Q: What does LDA give for In₂GaAlAs₂P₂ (Pmm2) (superlattice with 2/2 periodicity)?
A: The cell volume per atom is 23 Å3/atom.

Q: What does r2SCAN+D3(BJ) give for CsCuS2 (Cmcm) (remark: doubtful: it includes the strain energy of another functional's geometry)?
A: The formation energy is -0.7 eV/atom.

Q: What does rSCAN give for PdNiGeSi (Pmm2)?
A: The DOS within ~0.4 eV of EF is 0.295 states/eV per atom.

Task: estimate the PET-OMAD-S (machine-learned potential) result for palladium tin platinum telluride (Pd₂SnPtTe₄) (P-1) (superlattice with 2/2 periodicity).
Answer: formation energy -0.3 eV/atom

Task: estimate the r2SCAN result for Cs₂SnGeBr₆ (P4/mmm) (superlattice with 1/1 periodicity).
Answer: formation energy -1.4 eV/atom

Q: What does r2SCAN give for AlAg (Pmma) (1 + 1 superlattice)?
A: The average bond length from Al to its 12 closest atoms is 2.850 Å.

Experiment gives Mg3P2 (Ia-3) a formation enthalpy of -464.6 kJ/mol (298 K, relative to white phosphorus).
Q: What does PBE give for magnesium phosphide (Mg₃P₂) (Pn-3m) (remark: doubtful: it includes the strain energy of another functional's geometry)?
A: The formation energy is -0.4 eV/atom.

Q: What does PBE+D3(BJ) give for a freestanding sheet of indium selenide (InSe) (180°-twisted bilayer, Se-on-Se stacking)?
A: The unit cell dimension a is 4.018 Å, the mean nearest-neighbor separation is 2.659 Å, the distance between the outermost atomic planes is 14.48 Å and the spacing d between monolayer centers in the bilayer is 9.092 Å.

Q: What does PBEsol give for HfZrTi2Nb2N6 (P3m1) (1 + 1 superlattice)?
A: The cell volume per atom is 10 Å3/atom.

Task: estimate the PBEsol result for Sr2ZrTiO6 (P4/mmm) (2 + 2 superlattice).
Answer: ρ_calc 5.240 g/cm³, mean nearest-neighbor separation 2.144 Å, unit cell dimension a 4.032 Å, c-axis lattice parameter 16.00 Å, average bond length from Ti to its 6 closest atoms 1.980 Å and average bond length from Zr to its 6 closest atoms 2.041 Å

Task: estimate the PET-OMAD-S (machine-learned potential) result for intermetallic BaLaAl₄ (P6/mmm).
Answer: G_Hill 25.00 GPa, E_VRH 62.11 GPa, single-crystal elastic constant C11 106.4 GPa, single-crystal elastic constant C12 18.80 GPa, single-crystal elastic constant C13 33.96 GPa and single-crystal elastic constant C33 33.71 GPa

Task: estimate the PET-OMat-S (machine-learned potential) result for ordered Hf₀.₅Zr₀.₅V₂ (F-43m) (superlattice with 1/1 periodicity).
Answer: formation energy 0.0 eV/atom